Computed values

crystal	symmetry	theory	remark	result
PbTmInBr6	P-31c	hybrid DFT (HSE06)	4f levels left out	calculated minimum direct band gap 3.78 eV
Rb4BiH	Cmcm	hybrid DFT (HSE06)	-	calculated minimum direct band gap 1.20 eV; calculated band gap in the presence of spin-orbit coupling 0.83 eV; calculated minimum direct band gap with spin-orbit coupling 0.83 eV
Sr3IBr5	Cmmm	r²SCAN+rVV10	-	calculated minimum direct band gap 4.64 eV; calculated band gap in the presence of spin-orbit coupling 4.50 eV
C6H4KN3O3S	P212121	hybrid DFT (HSE06)	-	calculated minimum direct band gap 4.54 eV; calculated band gap in the presence of spin-orbit coupling 4.42 eV
EuTi(BO3)2	R-3	hybrid DFT (HSE06)	-	calculated minimum direct band gap 0.94 eV
Ra2Cu2PaSe5	C2/m	hybrid DFT (HSE06)	-	calculated minimum direct band gap 1.38 eV
Hg2WBr8	P-1	r²SCAN+rVV10	-	calculated minimum direct band gap 0.56 eV; calculated band gap in the presence of spin-orbit coupling 0.50 eV
Fr2TlScF6	Fm-3m	hybrid DFT (HSE06)	-	calculated minimum direct band gap 6.56 eV; calculated band gap in the presence of spin-orbit coupling 5.96 eV; calculated minimum direct band gap with spin-orbit coupling 6.12 eV